First-principles data

According to r²SCAN+rVV10, Re_4 cluster on the clean TaC(100) surface (energetically best arrangement flat on the substrate) has a minimum intra-cluster Re-Re bond length of 2.43 angstrom, a shortest distance to a surface C atom of 1.99 angstrom, a net Bader charge of the cluster of -0.11 e, a net spin magnetisation of the cluster by Hirshfeld partitioning of 2.8 Bohr magnetons and an adhesion energy relative to the free cluster frozen in its supported geometry (positive = bound) of 13.91 eV.